First-principles data

## Y6RuGa2 [P-62m, #189]
r²SCAN results
D(E) averaged from about 0.2 eV below to about 0.2 eV above EF: 0.999 states/eV per atom

## TaPt (110) [P4/mmm, #123], 9.9 Å slab
r²SCAN results
D(E) averaged from about 0.2 eV below to about 0.2 eV above EF: 0.706 states/eV per atom